Computed values

* Ti4Ru5Sn (space group P4/mmm), (101) surface, 9.0 Å film: HSE06 electronic DOS in a window of about ±0.2 eV centered on the Fermi energy 0.281 states/eV per atom
* NdRu₂Ge₂(100) surface (space group I4/mmm, tetragonal), 8.4 Å thick: vdW-DF2 electronic DOS in a window of about ±0.2 eV centered on the Fermi energy 0.876 states/eV per atom